With r2SCAN, we obtain for CsHSO4 [P2_1/c] a conduction-band density-of-states effective mass of 0.50 m_0, an effective density of states in the conduction band at 300 K of 8.9e+18 cm⁻³, an energy offset of the second conduction band from the first of 1.42 eV, a density-of-states mass m$_d$* for holes of 32 m_0, a hole effective density of states (Nv) at 300 K of 4.5e+21 cm⁻³ and a splitting of the top two valence bands of 0.00 eV.